* orthorhombic intermetallic ScZrZn₃(010) slab [Cmcm, No. 63], 12.7 Å thick film: r2SCAN meta-GGA average DOS within approximately ±0.2 eV of the Fermi level 0.760 states/eV per atom
* Rb2Co2NiS4 [Fmmm], Fe substituting for Ni, 1 in 4: PBEsol+DMFT largest persistent d-electron local moment in the paramagnet 2.087 μ_B, maximum short-time (τ = 0) d-shell moment 2.320 μ_B
* tetragonal Cs₂PtF₄Cl₂(100) slab [I4/mmm, No. 139], 3.5 Å thick film: SevenNet-0 (machine-learned potential) surface energy σ 0.17 J/m²
* Mg2Ni4C [I41/amd], (001) surface, 11.2 Å film: BEEF-vdW WF 4.15 eV
* MgCd4Se5 [I-4], (100) surface, 9.6 Å film: HSE06 hybrid DFT calculated minimum vertical band gap 1.716 eV
* orthorhombic MgSiN2 [Pna21], Ge substituting for N (site 2 of 2), 1 in 16: RS-DDH calculated E_LUMO − E_HOMO 2.019 eV, total spin magnetic moment of the cell 1 μ_B, max. atomic spin moment m_s 0.326 μ_B
* Lu2GeSiO7 [Cm], neutral O vacancy (site 1 of 5), 33-atom cell: HSE06 hybrid DFT calculated max. energy gap near E_F 5.003 eV, calculated E_LUMO − E_HOMO 5.003 eV
* trigonal Ta₅NbAs₃P₃ [P3m1, No. 156], neutral As monovacancy (V(As)) (site 2 of 3), 36-atom supercell, referenced to the pure elements: r2SCAN+D3(BJ) energy of formation 4.21 eV
* trigonal magnesium zinc phosphide (MgZn₂P₂) [P3̄m1, No. 164]: MACE-MPA-0 (machine-learned potential) volume per atom 17.9 Å3/atom
* BaCuAs [P213]: DFT-LDA (remark: doubtful: it includes the strain energy of another functional's geometry) enthalpy of formation -0.72 eV/atom
* Z-phase NbCrN(101) slab, 5.5 Å thick film: PBEsol+DMFT largest persistent d-electron local moment in the paramagnet 0.889 μ_B, maximum short-time (τ = 0) d-shell moment 2.345 μ_B, quasi-particle mass in units of the bare band mass 1.477
* monoclinic intermetallic Ti₃Nb₂Ru₅(110) slab [P2/m, No. 10], 8.4 Å thick film: DFT (PBEsol) WF 3.83 eV